{"formula": "Zr₂CBi", "sg": "P6₃/mmc", "case": "face: (0 0 1), rich: C", "xc": "r²SCAN", "γ_(001) (most stable termination, C-rich limit) [J/m²]": 0.25, "work function Φ of the lowest-energy (001) surface termination at the C-rich limit [eV]": 4.43}